According to PBEsol ΔSCF on r2SCAN geometries, the N–Ti complex (N_O–Ti_Hf) in ordered Hf0.5Zr0.5O2 (space group Pc) (polar orthorhombic phase, Hf and Zr in alternate (001) planes, charge +1, on the O site with 2 Hf at 2.04 to 2.14 Å and 1 Zr at 2.17 Å, atom: Ti with 6 O at 1.92 to 2.18 Å and 1 N at 2.09 Å, part of the defect) (remark: such values missed their lab check, which had only other elements) has a core-level Ti 2p binding-energy shift (relative to Ti on Hf's site at charge 0) of -0.25 eV.